Simulation summary

α-cristobalite SiO2(101) with 4.9 single silanols per nm², reaction O-H* + Hf(NEtMe)4 → O-Hf(NEtMe)3* + HNEtMe (Hf(NEtMe)4 = tetrakis(ethylmethylamido)hafnium), 1.63 nm² cell | ωB97M-V//r2SCAN+rVV10 (remark: not checked against measurements) | reaction energy with the products still adsorbed, referenced to the separated reactants -2.68 eV | reaction energy between isolated reactants and isolated products -1.77 eV | gaseous product desorption energy 0.92 eV
bare TiN(100), reaction Mo(CO)6 → MoC6O6* (in which its C bonds to the surface's N), 1.16 nm² cell | r2SCAN+rVV10 (remark: not checked against measurements) | reaction energy with the products still adsorbed, referenced to the separated reactants -1.42 eV
NH2/NH-terminated amorphous Si3N4 (4.3 NH2/nm², 4.3 NH/nm²), reaction N-H* + HfCl4 → N-HfCl3* + HCl at a full inhibitor layer of (3-aminopropyl)triethoxysilane (bound by APTES → SiC9H22NO3* + H*; 1.7 per nm²), 1.16 nm² surface unit cell | ωB97M-V//r2SCAN+rVV10 (remark: not checked against measurements; its edge-sharing tetrahedra may be unusually reactive; one patch of a glass that a learned potential made; other bonds change too; the reference layer relaxed to a lower form; the slab has a lower form) | reaction energy with the products still adsorbed, referenced to the separated reactants -0.96 eV | reaction energy between isolated reactants and isolated products -0.21 eV
HfO2(-111) (monoclinic, hydroxylated, terminal OH 2.3/nm², bridging OH 2.3/nm²), reaction O-H* + MoCl5 → O-MoCl4* + HCl at a full inhibitor layer of (dimethylamino)trimethylsilane (bound by SiMe3(NMe2) + H* → SiC3H9* + C2H7N; 3.1 per nm²), less one molecule per cell,, 1.31 nm² surface unit cell | r2SCAN+rVV10 (remark: not checked against measurements; the reference layer relaxed to a lower form) | reaction energy between isolated reactants and isolated products -0.27 eV
bare ruthenium(10-10), reaction MoO2Cl2 → MoOCl2* + O* at a full inhibitor layer of aniline (bound by aniline → C6H6N* + ½ H2; 3.3 per nm²), 0.92 nm² surface unit cell | optB88-vdW//r2SCAN+rVV10 (remark: not checked against measurements; its electronic state is in doubt; r2SCAN+rVV10's magnetism here may be an artefact; the inhibitors move aside, over an unknown barrier) | reaction energy with the products still adsorbed, referenced to the separated reactants -1.60 eV
Si(100)-(2×1), with one H on each dimer atom, carrying the product of Si-H* + Ru(C6H6)(chd) → Si-Ru(C6H6)(chd·H)*, reaction Ru(C6H6)(chd·H)* + H2 → RuH(C6H6)* + chd·H2, 1.18 nm² surface unit cell | r2SCAN+rVV10 (remark: not checked against measurements; the gaseous product is hardly bound there) | reaction energy with the products still adsorbed, referenced to the separated reactants 0.29 eV
bare W(110), reaction MoOF4 → MoF4* + O* at a full inhibitor layer of butanethiol (bound by BuSH → C4H9S* + ½ H2; 6.1 per nm²), less one molecule per cell,, 1.48 nm² cell | rev-vdW-DF2//r2SCAN+rVV10 (remark: not checked against measurements; the reference layer relaxed to a lower form) | reaction energy with the products still adsorbed, referenced to the separated reactants -3.25 eV
bare copper(111), reaction [C2H4S2]H* + HfCl4 → [C2H4S2]HfCl3* + HCl at a full inhibitor layer of 1,2-ethanedithiol (bound by ethanedithiol → C2H5S2* + ½ H2; 6.1 per nm²), 1.48 nm² surface unit cell | rev-vdW-DF2//r2SCAN+rVV10 (remark: not checked against measurements) | reaction energy with the products still adsorbed, referenced to the separated reactants -0.02 eV